DFT results

Calculations on RbSbO3 [Pn-3] with r2SCAN+rVV10 yield an E_f of -1.81 eV/atom.
With r2SCAN, we obtain for Mn3Ge2Te6 [P-31c] an E_f of -0.34 eV/atom.
Calculations on La2SeI4 [C2/m] with r2SCAN+rVV10 yield an E_f of -1.88 eV/atom.
Calculations on Rb3Au2I [P-3m1] with r2SCAN+rVV10 yield an E_f of -0.66 eV/atom.
Calculations on NiAlBO6C [R-3] with r2SCAN yield an E_f of -2.14 eV/atom.
With PBE, we obtain for Rh4NpAs3 [P4/mmm] an E_f of -0.50 eV/atom.
Calculations on Li2IBr [R3] with PBE yield an E_f of -1.37 eV/atom.
With r2SCAN, we obtain for ZrHf2N2 [R-3m] an E_f of -1.61 eV/atom.
Calculations on Zr2IBr3 [Pm] with r2SCAN+rVV10 yield an E_f of -1.37 eV/atom.
With r2SCAN, we obtain for Nb3Sr2KO10 [Amm2] an E_f of -3.06 eV/atom.
Calculations on Co4MnTh [P6_3/mmc] with r2SCAN yield an E_f of -0.09 eV/atom.
With r2SCAN+D4, we obtain for Si2H3IF4 [R3m] an E_f of -1.73 eV/atom.
With r2SCAN, we obtain for Mn3TlO6 [Cmcm] an E_f of -1.85 eV/atom.
With r2SCAN+D4, we obtain for Si2H6ClF [Cm] an E_f of -0.59 eV/atom.
Calculations on Nb5Ge3 [P6_3/mcm] with r2SCAN yield an E_f of -0.48 eV/atom.
With r2SCAN, we obtain for Fe2As2O7 [P1] an E_f of -1.40 eV/atom.